Formula; Symmetry; System; Functional; Remark; ν_res, lowest resonant scattering frequency of phonons, sharp or broad, from phase shifts [THz]
rutile SnO2; P42/mnm; Au on Sn's site, charge +1; r²SCAN + T-matrix; "not checked against measurements; the defect's scattering is probably a little low; a charged defect's resonance can depend on the cell's size"; 4.1
4H-SiC; P63mc; interstitial Cu, 4H polytype, charge +1; HSE06 (partly with r²SCAN force constants) + T-matrix; "not checked against measurements; the defect's scattering is probably a little low; a charged defect's resonance can depend on the cell's size; from a small supercell, whose images affect the defect strongly"; 5.0
bixbyite indium oxide; -; P_O, relaxed off-site P configuration, +1 charge state; PBEsol (partly with r²SCAN force constants) + T-matrix; "not checked against measurements; the defect's scattering is probably a little low; a charged defect's resonance can depend on the cell's size"; 2.1
wurtzite zinc oxide; P6_3mc; Bi_Zn, defect charge of +1; HSE06 (partly with r²SCAN force constants) + T-matrix; "not checked against measurements; the defect's scattering is probably a little low; a charged defect's resonance can depend on the cell's size"; 1.4
zinc-blende InAs; F-43m; vacancy on In's site, charge -3; PBEsol (partly with r²SCAN force constants) + T-matrix; "not checked against measurements; the defect's scattering is probably a little low; a charged defect's resonance can depend on the cell's size; from a small supercell, whose images affect the defect strongly; the host's gap nearly or wholly closes in this functional; a lower structure may have been missed; this charge state may not be the stable one"; 2.2
corundum (alumina); -; Fe_Al, neutral defect with 5 unpaired electrons; r²SCAN + T-matrix; "not checked against measurements; leaves out scattering by the defect's spin or reorientation"; 6.3
cubic boron arsenide; F-43m; Ni_B, q = -1, spin state 2S = 2; r²SCAN + T-matrix; "not checked against measurements; leaves out scattering by the defect's spin or reorientation"; 1.8
c-boron nitride; -; Y_B, uncharged; HSE06 (partly with r²SCAN force constants) + T-matrix; "not checked against measurements; from a small supercell, whose images affect the defect strongly"; 4.4
wurtzite AlN; P63mc; interstitial Cr, charge +3, 3 unpaired electrons; PBEsol (partly with r²SCAN force constants) + T-matrix; "not checked against measurements; the defect's scattering is probably a little low; a charged defect's resonance can depend on the cell's size; leaves out scattering by the defect's spin or reorientation"; 3.8
zinc-blende indium phosphide; F-43m; Li_i, defect charge of +1; r²SCAN + T-matrix; "not checked against measurements; the defect's scattering is probably a little low; a charged defect's resonance can depend on the cell's size"; 2.9
diamond cubic silicon; Fd-3m; In_Si, defect charge of -1; HSE06 (partly with r²SCAN force constants) + T-matrix; not checked against measurements; 2.4
argutite (germanium dioxide); -; C_O, net charge: -1, unpaired electrons: 1; r²SCAN + T-matrix; "not checked against measurements; the defect's scattering is probably a little low; a charged defect's resonance can depend on the cell's size; leaves out scattering by the defect's spin or reorientation"; 6.2
corundum-type gallium oxide; -; F_O, defect charge of +1; PBEsol (partly with r²SCAN force constants) + T-matrix; "not checked against measurements; the defect's scattering is probably a little low; a charged defect's resonance can depend on the cell's size"; 6.4
zinc-blende GaAs; F-43m; Cl on As's site, neutral, Cl relaxed off the site; PBEsol (partly with r²SCAN force constants) + T-matrix; "not checked against measurements; rough, as an atom is too loosely held to be harmonic"; 1.1
diamond-cubic germanium; Fd-3m; S_Ge, net charge: +1, unpaired electrons: 1; r²SCAN + T-matrix; "not checked against measurements; leaves out scattering by the defect's spin or reorientation; sensitive to a small gap between the defect's levels"; 4.8
zinc-blende ZnSe; F-43m; Si_Se, neutral defect with 2 unpaired electrons; r²SCAN + T-matrix; "not checked against measurements; leaves out scattering by the defect's spin or reorientation; rough, as its electronic state depends on the k-points"; 1.0
B3 aluminum antimonide; -; O_Sb, relaxed off-site O configuration, +1 charge state; PBEsol (partly with r²SCAN force constants) + T-matrix; "not checked against measurements; the defect's scattering is probably a little low; a charged defect's resonance can depend on the cell's size"; 2.8
cubic zinc telluride; -; N_Te, defect charge of -1; r²SCAN + T-matrix; "not checked against measurements; the defect's scattering is probably a little low; a charged defect's resonance can depend on the cell's size"; 2.4
wurtzite indium nitride; -; Mg_In, defect charge of -1; PBEsol (partly with r²SCAN force constants) + T-matrix; "not checked against measurements; the defect's scattering is probably a little low; a charged defect's resonance can depend on the cell's size; the host's gap nearly or wholly closes in this functional"; 4.8
cubic diamond (carbon); -; Pd_C, q = -1, spin state 2S = 3; PBEsol (partly with r²SCAN force constants) + T-matrix; "not checked against measurements; leaves out scattering by the defect's spin or reorientation; from a small supercell, whose images affect the defect strongly"; 5.5
magnesium oxide; Fm-3m; As_i, defect charge of +3; PBEsol (partly with r²SCAN force constants) + T-matrix; "not checked against measurements; the defect's scattering is probably a little low; a charged defect's resonance can depend on the cell's size"; 4.0
zinc-blende boron phosphide; F-43m; Mo_B, uncharged, spin magnetic moment 1 μ_B; HSE06 (partly with r²SCAN force constants) + T-matrix; "not checked against measurements; leaves out scattering by the defect's spin or reorientation; rough, as its electronic state depends on the k-points; the force constants are rough"; 3.5